DFT results

- Si$_2$N$_2$O, (010)-oriented film, ~8 Å thick: r2SCAN+D3(BJ) electron affinity 3.17 eV
- Cs2YAgF6 (space group Fm-3m), (110) surface, 13.3 Å film: r2SCAN+D3(BJ) ionization potential 5.99 eV